First-principles data

HfCp(NMe2)3 adsorbed on bare θ-TaN(0001), ending in Ta, molecularly adsorbed at 1.12 per nm² | rev-vdW-DF2 (remark: the surface is metastable, as it has a lower form) | shortest N_ads–Ta_surf bond distance 2.30 angstrom